Task: estimate the PBE+D3(BJ) result for ordered In0.25Ga0.5Al0.25As in No. 115 (uniaxially strained by -3.6% along [100]).
Answer: V/N 24.0 A^3/atom

Q: What does DFT (PBE) give for CoPd in No. 166?
A: The V/N is 13.4 A^3/atom.

Q: What does DFT (PBEsol) give for Ba3ZrTi2O9 in No. 25 (uniaxially strained by -0.8% along [010])?
A: The V/N is 13.4 A^3/atom.

Q: What does PET-MAD-S 1.6 (machine-learned potential) give for Cs2TiWCl6 in No. 164?
A: The V/N is 26.6 A^3/atom.